Relaxed structures from a DFT study of interstitial Be at the threading mixed (a+c) dislocation in GaN (P63mc)

They can include metastable forms and reference structures, such as a clean host or a free molecule. Learned potentials proposed many of the starting structures, and made any amorphous part.

The defect in the dipole's cell (BeGa336N336), relaxed in r2SCAN:
673
Lattice="19.2073 -19.3712 2.4399 18.9034 19.3712 -3.2153 0 0 10.3674" pbc="T T T"
N 21.728 9.213 -1.767
N 17.018 11.963 -1.798
N 23.36 11.994 -1.781
N 20.208 11.975 -1.724
N 15.669 14.798 -1.699
N 18.813 14.755 -1.603
N 21.964 14.76 -1.608
Ga 28.046 7.452 -1.529
Ga 13.731 10.097 -1.474
Ga 26.461 10.165 -1.378
N 20.657 17.536 -1.395
N 17.489 17.561 -1.385
Ga 15.316 7.265 -1.345
Ga 26.618 4.723 -1.163
Ga 24.919 7.427 -1.216
Ga 16.929 10.093 -1.222
Ga 23.316 10.158 -1.173
Ga 15.424 12.914 -1.215
Ga 24.957 12.918 -1.177
Ga 18.561 7.339 -1.123
Ga 21.765 7.388 -1.086
Ga 20.139 10.125 -1.123
Ga 18.624 12.888 -1.074
Ga 21.805 12.906 -1.063
Ga 23.501 4.658 -0.964
Ga 28.586 2.098 -0.857
Ga 20.332 4.611 -0.923
Ga 17.26 15.683 -0.92
Ga 20.415 15.671 -0.895
Ga 22.279 1.874 -0.669
Ga 25.424 1.945 -0.749
Ga 19.11 18.451 -0.674
Ga 35.347 0.967 -0.609
Ga 32.212 1.252 -0.632
Ga 19.126 1.825 -0.642
Ga 27.272 -0.737 -0.441
N 32.569 4.776 -0.398
N 7.086 4.649 -0.265
Ga 12.846 0.54 -0.125
Ga 34.17 3.778 -0.127
N 10.362 4.581 -0.091
Ga 9.885 0.846 0.042
N 8.868 7.403 -0.043
Ga 3.579 0.923 0.072
Ga 6.74 0.917 0.055
N 10.536 10.204 0.141
N 29.55 4.798 0.233
Ga 16.781 -3.798 0.3
Ga 5.45 3.702 0.277
Ga 8.66 3.67 0.348
N 12.129 7.319 0.259
N 13.737 4.4 0.434
N 27.983 7.473 0.41
Ga 7.214 6.477 0.467
N 13.751 10.145 0.5
N 31.868 -4.606 0.634
Ga 11.932 3.576 0.577
N 15.342 7.267 0.627
N 26.414 10.186 0.566
N 12.203 -4.771 0.718
Ga 31.185 4.08 0.686
Ga 10.432 6.416 0.667
N 24.896 7.42 0.729
N 16.937 10.108 0.742
Ga 15.398 -6.589 0.819
N 26.595 4.688 0.779
N 18.574 7.325 0.839
N 20.13 10.132 0.834
N 23.29 10.168 0.777
N 15.406 12.945 0.754
N 24.908 12.95 0.772
N 10.649 -7.436 0.875
Ga 31.448 -6.468 0.948
N 17.125 4.499 0.931
Ga 29.608 6.604 0.858
N 21.765 7.375 0.867
Ga 12.092 9.197 0.922
N 18.6 12.911 0.885
N 21.77 12.93 0.89
Be 30.491 -3.934 0.958
N 20.357 4.58 1.036
N 23.517 4.625 0.987
Ga 28.025 9.274 1.047
N 17.183 15.716 1.042
N 33.527 -1.714 1.06
N 28.649 1.994 1.097
Ga 13.681 6.285 1.053
N 20.358 15.705 1.06
N 7.563 -7.385 1.234
Ga 13.844 -4.061 1.176
N 25.481 1.876 1.209
Ga 15.302 9.151 1.246
Ga 13.742 12.005 1.207
Ga 12.281 -6.583 1.325
N 9.235 -4.664 1.267
N 32.24 1.295 1.309
N 15.999 1.644 1.345
N 19.154 1.781 1.316
N 22.316 1.836 1.287
Ga 26.507 6.531 1.289
Ga 24.89 9.249 1.335
N 19.059 18.49 1.28
Ga 33.355 -3.613 1.436
N 30.312 -0.605 1.352
N 35.365 1.014 1.351
Ga 28.194 3.827 1.364
Ga 16.963 6.39 1.423
Ga 18.531 9.189 1.436
Ga 16.971 11.964 1.419
Ga 10.7 -9.239 1.487
N 6.181 -4.606 1.507
N 27.372 -0.873 1.51
Ga 23.376 6.481 1.505
Ga 21.732 9.223 1.465
Ga 20.185 11.971 1.504
Ga 23.359 11.991 1.454
Ga 15.526 14.774 1.537
N 11.203 -1.982 1.563
N 21.06 -0.962 1.624
N 24.22 -0.922 1.56
Ga 15.583 3.517 1.578
Ga 25.133 3.736 1.641
Ga 20.198 6.446 1.55
Ga 18.751 14.738 1.626
Ga 21.933 14.746 1.625
N 8.067 -1.845 1.693
N 14.756 -1.361 1.695
N 17.887 -1.054 1.703
Ga 18.802 3.651 1.734
Ga 21.992 3.699 1.743
Ga 9.175 -6.503 1.777
Ga 10.837 -3.821 1.848
N 4.913 -1.828 1.78
Ga 35.166 -0.868 1.79
N 12.827 0.574 1.804
N 34.142 3.852 1.807
Ga 17.45 17.531 1.838
Ga 20.622 17.514 1.833
N 23.017 -3.708 1.894
N 26.257 -3.685 1.899
Ga 32.125 -0.632 1.869
Ga 27.147 1.026 1.909
N 19.86 -3.748 1.99
N 3.605 0.946 2.027
N 6.765 0.945 2.009
N 9.899 0.888 1.993
Ga 20.791 0.913 2.046
Ga 23.953 0.953 1.988
Ga 30.355 1.436 1.964
N 23.075 -14.721 2.134
N 24.816 -6.463 2.126
Ga 7.782 -3.705 2.142
Ga 17.656 0.833 2.088
Ga 33.846 1.997 2.125
N 19.904 -14.723 2.197
N 23.271 -9.224 2.248
N 21.619 -6.488 2.159
N 16.763 -3.881 2.236
N 29.656 -3.661 2.239
Ga 29.056 -1.748 2.227
Ga 14.649 0.581 2.244
N 5.477 3.726 2.235
N 21.633 -11.98 2.268
N 24.833 -11.963 2.257
N 20.093 -9.248 2.345
N 26.495 -9.194 2.318
N 28.077 -6.406 2.288
Ga 4.66 -3.688 2.275
Ga 22.696 -1.836 2.329
Ga 25.861 -1.798 2.271
N 8.691 3.706 2.311
N 16.786 -14.662 2.381
N 18.477 -11.972 2.425
N 18.47 -6.539 2.352
Ga 19.538 -1.882 2.41
Ga 12.877 -1.398 2.403
Ga 9.711 -0.998 2.392
N 7.239 6.496 2.428
Ga 19.619 -18.451 2.55
Ga 16.381 -2.035 2.518
Ga 3.367 -0.919 2.515
Ga 6.533 -0.925 2.467
N 11.963 3.604 2.534
N 31.071 3.763 2.498
N 16.938 -9.259 2.605
Ga 24.661 -4.583 2.592
N 10.467 6.439 2.634
Ga 21.482 -15.682 2.736
N 15.338 -11.94 2.739
Ga 21.479 -4.621 2.651
Ga 27.96 -4.515 2.73
Ga 11.564 1.705 2.724
Ga 8.39 1.824 2.74
Ga 5.221 1.856 2.728
Ga 18.341 -15.679 2.844
Ga 23.236 -7.366 2.816
N 15.339 -6.561 2.757
Ga 18.379 -4.685 2.835
Ga 2.054 1.849 2.753
Ga 32.675 4.682 2.848
N 29.548 6.544 2.795
Ga 20.065 -12.92 2.94
Ga 23.227 -12.903 2.857
Ga 21.698 -10.151 2.928
Ga 24.878 -10.117 2.907
Ga 20.086 -7.41 2.929
Ga 26.447 -7.315 2.863
N 31.393 -6.385 2.893
N 12.121 9.205 2.895
N 13.79 -9.241 2.998
N 13.726 -3.776 2.993
Ga 7.105 4.622 2.957
N 13.736 6.301 3.031
N 27.976 9.246 2.987
Ga 18.553 -10.165 3.107
Ga 28.089 -10.108 3.056
Ga 10.363 4.538 3.121
Ga 16.941 -12.89 3.17
N 12.206 -11.897 3.181
Ga 16.967 -7.442 3.219
Ga 29.69 -7.291 3.206
N 26.451 6.492 3.231
Ga 8.854 7.391 3.175
N 15.32 9.17 3.215
N 13.728 12.073 3.173
N 12.218 -6.525 3.264
Ga 15.314 -4.723 3.315
N 28.096 3.745 3.301
N 24.86 9.235 3.281
Ga 15.415 -10.147 3.434
N 10.642 -9.206 3.428
N 33.202 -3.56 3.368
N 16.983 6.379 3.387
N 18.539 9.192 3.396
N 21.722 9.216 3.417
Ga 10.493 10.209 3.361
N 16.978 11.99 3.386
N 23.353 11.996 3.404
Ga 31.474 -4.498 3.528
N 15.533 3.523 3.522
Ga 29.697 4.747 3.471
N 20.184 6.427 3.506
N 23.34 6.454 3.454
Ga 12.083 7.304 3.469
N 20.191 11.983 3.461
N 15.498 14.835 3.501
Ga 13.833 -12.807 3.577
N 25.061 3.694 3.584
N 18.757 14.764 3.584
N 21.945 14.763 3.577
Ga 13.842 -7.447 3.658
N 9.113 -6.46 3.72
N 35.118 -0.831 3.745
N 18.761 3.622 3.692
N 21.938 3.66 3.696
Ga 13.763 4.42 3.664
Ga 28.046 7.451 3.653
Ga 13.69 10.157 3.706
N 10.739 -3.736 3.782
N 32.091 -0.604 3.805
Ga 15.304 7.286 3.837
Ga 26.459 10.164 3.805
N 20.643 17.537 3.788
N 17.461 17.567 3.796
Ga 12.27 -10.11 3.854
N 23.88 0.905 3.942
N 27.059 1.002 3.856
N 30.282 1.339 3.893
Ga 12.353 -4.726 3.964
N 17.604 0.791 4.037
N 20.73 0.864 3.998
Ga 26.617 4.72 4.018
Ga 24.918 7.427 3.967
Ga 16.913 10.111 3.959
Ga 23.312 10.159 4.01
Ga 15.369 12.938 3.975
Ga 24.953 12.917 4.007
Ga 10.715 -7.417 4.12
N 7.712 -3.654 4.087
N 33.842 2.075 4.073
Ga 17.081 4.553 4.143
Ga 18.556 7.346 4.06
Ga 21.763 7.389 4.097
Ga 20.131 10.13 4.061
Ga 18.601 12.894 4.111
Ga 21.796 12.907 4.121
N 4.6 -3.648 4.226
N 25.771 -1.844 4.217
N 28.92 -1.749 4.201
N 14.608 0.552 4.177
Ga 23.502 4.654 4.217
N 22.624 -1.89 4.281
Ga 33.474 -1.753 4.288
N 12.82 -1.323 4.338
Ga 28.585 2.087 4.329
Ga 20.33 4.613 4.26
Ga 17.187 15.696 4.257
Ga 20.388 15.673 4.287
N 19.476 -1.939 4.363
N 6.473 -0.878 4.422
N 9.65 -0.945 4.351
Ga 25.43 1.93 4.423
N 19.642 -18.422 4.506
Ga 7.588 -7.386 4.476
Ga 9.263 -4.69 4.512
N 24.583 -4.63 4.544
N 16.373 -2.115 4.468
N 3.312 -0.878 4.469
Ga 32.198 1.238 4.549
Ga 19.124 1.826 4.54
Ga 22.279 1.871 4.513
Ga 19.095 18.45 4.51
N 21.407 -4.669 4.6
Ga 30.292 -0.523 4.593
Ga 35.34 0.963 4.573
Ga 15.976 1.718 4.567
N 21.5 -15.66 4.689
Ga 6.17 -4.621 4.744
N 27.856 -4.556 4.689
Ga 27.287 -0.775 4.694
N 11.5 1.791 4.681
N 2.005 1.888 4.706
N 5.176 1.897 4.683
N 8.35 1.874 4.696
N 18.346 -15.649 4.793
N 23.236 -12.889 4.811
N 23.206 -7.39 4.772
N 26.434 -7.345 4.83
N 18.292 -4.746 4.778
Ga 11.149 -2.071 4.797
Ga 21.027 -0.922 4.85
Ga 24.174 -0.88 4.789
N 32.576 4.786 4.784
N 20.058 -12.905 4.89
N 21.681 -10.153 4.879
N 24.881 -10.12 4.865
N 20.035 -7.435 4.877
Ga 8.034 -1.879 4.92
Ga 14.725 -1.282 4.932
Ga 17.863 -0.993 4.925
N 7.087 4.651 4.919
N 28.116 -10.102 5.025
Ga 4.882 -1.85 5.009
N 16.911 -12.87 5.111
N 18.516 -10.168 5.051
Ga 22.969 -3.676 5.113
Ga 26.138 -3.619 5.083
Ga 12.846 0.541 5.058
Ga 34.167 3.773 5.056
N 10.361 4.584 5.093
N 8.871 7.412 5.143
N 16.896 -7.475 5.161
N 29.724 -7.28 5.181
Ga 19.836 -3.709 5.222
Ga 9.885 0.846 5.225
Ga 6.739 0.917 5.239
Ga 18.099 -17.512 5.261
N 15.192 -4.816 5.251
Ga 3.578 0.923 5.256
N 10.54 10.241 5.336
Ga 19.955 -14.758 5.432
Ga 23.11 -14.748 5.363
N 15.36 -10.164 5.375
Ga 21.611 -6.462 5.392
Ga 24.786 -6.426 5.357
Ga 29.381 -3.511 5.359
N 29.549 4.816 5.409
N 12.127 7.329 5.443
N 13.768 -12.845 5.516
Ga 21.661 -11.991 5.501
Ga 24.84 -11.972 5.483
Ga 23.272 -9.214 5.476
Ga 26.471 -9.186 5.538
Ga 28.011 -6.392 5.501
N 31.259 -4.363 5.452
Ga 16.78 -3.799 5.483
Ga 5.451 3.702 5.461
Ga 8.66 3.671 5.532
Ga 16.857 -14.717 5.621
Ga 20.117 -9.241 5.582
N 13.765 -7.482 5.598
Ga 18.489 -6.511 5.593
N 13.734 4.405 5.616
N 27.982 7.48 5.593
Ga 18.527 -11.992 5.664
Ga 7.217 6.48 5.651
N 13.746 10.163 5.674
N 26.413 10.189 5.749
N 12.207 -10.137 5.793
Ga 16.985 -9.27 5.847
Ga 11.932 3.578 5.76
N 15.338 7.274 5.807
N 12.202 -4.771 5.902
Ga 31.186 4.106 5.859
Ga 10.432 6.421 5.851
N 24.891 7.427 5.912
N 16.936 10.113 5.924
N 15.418 12.957 5.94
Ga 15.404 -11.976 5.98
Ga 15.396 -6.588 6.003
N 26.584 4.708 5.959
Ga 29.608 6.617 6.041
N 18.571 7.327 6.021
N 21.759 7.381 6.05
N 20.128 10.134 6.017
N 23.288 10.171 5.96
N 24.908 12.951 5.955
N 10.648 -7.436 6.059
Ga 31.285 -6.252 6.052
N 17.121 4.502 6.112
Ga 12.092 9.21 6.106
N 18.602 12.914 6.07
N 21.771 12.931 6.074
Ga 13.847 -9.272 6.241
N 33.468 -1.682 6.25
N 20.35 4.584 6.218
N 23.502 4.641 6.166
Ga 13.68 6.289 6.236
Ga 28.025 9.28 6.23
N 17.198 15.728 6.211
N 20.362 15.708 6.24
N 28.63 2.036 6.278
Ga 12.277 -11.934 6.423
N 7.56 -7.385 6.418
Ga 13.844 -4.061 6.359
N 25.434 1.925 6.378
Ga 15.301 9.157 6.423
Ga 13.745 12.025 6.352
Ga 12.28 -6.583 6.508
N 9.232 -4.664 6.451
N 30.276 -0.472 6.509
N 35.362 1.015 6.533
N 32.245 1.332 6.489
N 15.994 1.646 6.527
N 19.145 1.785 6.498
N 22.297 1.846 6.468
Ga 28.19 3.863 6.54
Ga 26.504 6.545 6.472
Ga 24.888 9.254 6.519
N 19.062 18.493 6.463
Ga 33.121 -3.554 6.578
N 27.187 -0.719 6.618
Ga 16.961 6.392 6.605
Ga 18.53 9.19 6.618
Ga 21.73 9.226 6.648
Ga 16.976 11.964 6.605
Ga 23.359 11.993 6.638
Ga 10.698 -9.24 6.67
N 6.173 -4.605 6.691
N 11.201 -1.983 6.746
N 24.163 -0.899 6.741
Ga 20.194 6.449 6.733
Ga 23.37 6.491 6.688
Ga 20.187 11.972 6.688
Ga 15.556 14.786 6.703
N 21.035 -0.956 6.805
Ga 15.581 3.519 6.762
Ga 25.114 3.768 6.822
Ga 18.758 14.742 6.805
Ga 21.935 14.747 6.807
N 8.064 -1.845 6.876
N 14.751 -1.362 6.878
N 17.876 -1.052 6.886
Ga 18.798 3.654 6.917
Ga 21.983 3.707 6.926
Ga 9.173 -6.503 6.96
Ga 10.835 -3.821 7.031
N 26.02 -3.638 7.025
N 4.907 -1.828 6.964
Ga 35.14 -0.865 6.975
N 12.825 0.573 6.988
N 34.144 3.859 6.991
Ga 17.455 17.534 7.022
Ga 20.624 17.515 7.015
N 22.944 -3.702 7.069
Ga 32.075 -0.587 7.059
Ga 27.082 1.126 7.087
N 18.051 -17.464 7.214
N 19.832 -3.746 7.172
N 28.985 -3.332 7.199
N 3.603 0.946 7.211
N 6.763 0.945 7.193
N 9.897 0.888 7.176
Ga 20.778 0.917 7.229
Ga 23.929 0.972 7.169
Ga 30.365 1.525 7.159
N 23.075 -14.722 7.318
N 21.608 -6.49 7.345
N 24.799 -6.456 7.32
Ga 7.778 -3.705 7.325
Ga 28.838 -1.415 7.271
Ga 17.65 0.835 7.271
Ga 33.853 2.005 7.306
N 19.903 -14.724 7.381
N 24.832 -11.965 7.441
N 23.267 -9.228 7.431
N 16.752 -3.881 7.419
Ga 14.646 0.581 7.428
N 5.477 3.726 7.419
N 21.632 -11.982 7.452
N 20.091 -9.252 7.529
N 26.487 -9.198 7.502
N 18.466 -6.54 7.536
N 28.035 -6.409 7.46
Ga 4.649 -3.688 7.458
Ga 22.659 -1.83 7.511
Ga 25.791 -1.753 7.454
N 8.69 3.706 7.494
N 16.784 -14.665 7.564
N 18.476 -11.974 7.609
Ga 19.521 -1.881 7.594
Ga 12.874 -1.398 7.586
Ga 9.709 -0.999 7.575
Ga 6.53 -0.925 7.65
N 7.241 6.5 7.611
Ga 19.616 -18.453 7.734
Ga 27.593 -4.536 7.742
Ga 16.374 -2.035 7.702
Ga 3.36 -0.92 7.698
N 11.962 3.602 7.717
N 31.06 3.765 7.668
N 16.938 -9.259 7.789
Ga 21.437 -4.624 7.838
Ga 24.543 -4.578 7.795
N 10.467 6.437 7.817
Ga 21.481 -15.683 7.92
N 15.34 -11.937 7.922
N 15.338 -6.561 7.941
Ga 11.562 1.704 7.907
Ga 2.052 1.848 7.936
Ga 8.388 1.824 7.923
Ga 5.219 1.857 7.912
Ga 18.339 -15.681 8.027
Ga 23.227 -12.904 8.041
Ga 23.225 -7.374 8.001
Ga 18.364 -4.686 8.02
Ga 32.673 4.676 8.033
N 29.549 6.545 7.979
Ga 20.064 -12.921 8.124
Ga 21.695 -10.155 8.112
Ga 24.874 -10.122 8.093
Ga 20.079 -7.415 8.114
Ga 26.43 -7.331 8.066
N 31.413 -6.249 8.059
Ga 7.105 4.624 8.14
N 12.131 9.197 8.079
Ga 28.094 -10.093 8.24
N 13.791 -9.24 8.181
N 13.722 -3.775 8.177
N 13.739 6.295 8.215
N 27.977 9.247 8.171
Ga 18.551 -10.167 8.291
Ga 10.363 4.537 8.304
N 13.834 11.963 8.327
Ga 16.94 -12.892 8.353
N 12.21 -11.892 8.364
Ga 16.964 -7.444 8.403
Ga 29.72 -7.227 8.384
N 12.217 -6.525 8.448
N 26.451 6.496 8.416
Ga 8.856 7.394 8.357
N 15.349 9.132 8.395
Ga 15.309 -4.723 8.5
N 33.205 -3.548 8.546
N 28.095 3.758 8.48
N 24.863 9.235 8.465
Ga 10.5 10.212 8.534
Ga 15.416 -10.145 8.618
N 10.642 -9.204 8.611
N 16.993 6.366 8.57
N 23.341 6.456 8.638
N 18.552 9.181 8.579
N 15.535 3.52 8.707
Ga 29.697 4.75 8.661
N 20.189 6.423 8.69
Ga 12.083 7.296 8.651
Ga 13.837 -12.8 8.762
Ga 13.841 -7.446 8.842
N 25.058 3.706 8.77
Ga 13.763 4.415 8.848
N 9.113 -6.46 8.903
N 35.124 -0.825 8.927
N 18.764 3.619 8.876
N 21.939 3.662 8.88
Ga 12.271 -10.106 9.038
N 10.738 -3.735 8.966
N 32.088 -0.593 8.995
Ga 12.351 -4.726 9.148
Ga 31.583 -4.474 9.068
N 23.88 0.915 9.127
N 27.044 1.04 9.051
N 30.309 1.389 9.103
Ga 29.377 -3.344 9.173
N 28.857 -1.476 9.196
N 17.605 0.791 9.221
N 20.731 0.866 9.183
Ga 10.715 -7.415 9.303
N 7.712 -3.654 9.271
N 33.852 2.082 9.258
Ga 17.085 4.546 9.328
N 4.601 -3.647 9.409
N 25.779 -1.817 9.413
N 14.609 0.551 9.361
N 19.478 -1.937 9.548
N 22.625 -1.884 9.466
Ga 33.481 -1.74 9.469
N 12.82 -1.324 9.522
N 9.651 -0.945 9.534
N 6.473 -0.877 9.605
N 19.639 -18.424 9.689
Ga 7.588 -7.384 9.66
Ga 9.263 -4.689 9.695
N 27.811 -4.494 9.728
N 16.374 -2.115 9.652
N 3.313 -0.878 9.652
N 21.412 -4.664 9.79
N 24.594 -4.604 9.755
Ga 30.299 -0.486 9.801
Ga 15.977 1.717 9.751
N 21.5 -15.659 9.873
Ga 6.171 -4.62 9.927
N 11.5 1.79 9.865
N 2.006 1.889 9.889
N 5.176 1.897 9.867
N 8.35 1.873 9.879
N 18.346 -15.649 9.977
N 23.239 -12.885 9.996
N 23.217 -7.384 9.955
N 26.472 -7.315 10.029
N 18.295 -4.744 9.964
Ga 11.15 -2.071 9.981
Ga 21.029 -0.92 10.035
Ga 24.174 -0.872 9.973
N 20.059 -12.904 10.074
N 21.686 -10.15 10.063
N 24.891 -10.109 10.051
N 20.039 -7.433 10.061
Ga 8.035 -1.879 10.103
Ga 14.726 -1.282 10.117
Ga 17.864 -0.992 10.11
N 18.518 -10.166 10.235
N 28.124 -10.094 10.206
Ga 4.883 -1.85 10.192
N 16.912 -12.868 10.295
N 16.897 -7.475 10.346
Ga 22.973 -3.667 10.309
Ga 26.182 -3.605 10.294
Ga 18.098 -17.512 10.444
N 29.779 -7.246 10.366
N 15.193 -4.815 10.436
Ga 19.838 -3.708 10.408
Ga 23.111 -14.746 10.547
Ga 24.801 -6.416 10.537
Ga 19.956 -14.757 10.615
N 15.36 -10.165 10.559
Ga 21.617 -6.46 10.575
N 13.766 -12.849 10.701
Ga 21.663 -11.989 10.685
Ga 24.844 -11.966 10.667
Ga 23.278 -9.209 10.662
Ga 26.485 -9.167 10.725
Ga 28.054 -6.294 10.672
Ga 16.859 -14.713 10.805
Ga 18.528 -11.99 10.848
Ga 20.119 -9.24 10.766
N 13.767 -7.482 10.782
Ga 18.491 -6.511 10.777
N 12.208 -10.137 10.977
Ga 16.986 -9.27 11.031
Ga 15.403 -11.977 11.164
Ga 13.848 -9.271 11.425
Ga 12.277 -11.934 11.608
N 18.054 -17.462 12.398
